Simulation summary

Crystal  System  Functional  Remark  Result
clean ruthenium (0001) surface  reaction Rh(acac)3 → C15H20O6Rh* + H* (by C-H scission; Rh(acac)3 = tris(acetylacetonato)rhodium), in-plane cell area 1.57 nm², pressure of the gas 10 Pa  transition-state theory on optB88-vdW//r2SCAN+rVV10  r2SCAN+rVV10 missed its lab check on sticking probabilities; with estimated vibrations  log10 of the reverse rate constant in s⁻¹ (250 °C) 5.1; log10 of the reaction probability per collision (250 °C) 0.0
W(110), with half a layer of O in threefold hollows (2×1)  reaction MoO2Cl2 → MoO2Cl* + Cl*, 1.13 nm² cell, gas at 10 Pa  transition-state theory on r2SCAN+rVV10  this method missed its lab check on sticking probabilities; a lower path may exist; a structure isn't fully relaxed; other bonds change too  log10 of the reverse rate constant in s⁻¹ (250 °C) 6.6